DFT results

reaction Ni(Me-amd)2* → Ni(CH3NC(CH3)NCH2)(Me-amd)* + H* on Al/Ni-terminated NiAl(110) precovered with 7.3 CH3 per nm², 1.64 nm² cell, Me-amd: N,N'-dimethylacetamidinate by optB88-vdW//rev-vdW-DF2 (remark: the same calculation in rev-vdW-DF2 missed its lab check on clean surfaces' barriers; the barrier may be far too high, as the path may not begin at the reactant's lowest pose; the surface itself rearranges; the layer rearranges into a higher form than its reference, and a lower one may exist; the clean surface was searched harder than the layer; it binds differently on the clean surface) → energy of the transition state less that on the clean surface, both relative to the gas 2.59 eV
the reaction HCOOH* → COOH* + H* on Mo(110) precovered with 2.9 (CH3)3CN per nm², 1.75 nm² cell by r2SCAN+rVV10//rev-vdW-DF2 (remark: the same calculation in rev-vdW-DF2 missed its lab check on clean surfaces' barriers; the clean surface's cell may differ in width) → energy of the transition state less that on the clean surface, both relative to the gas 0.19 eV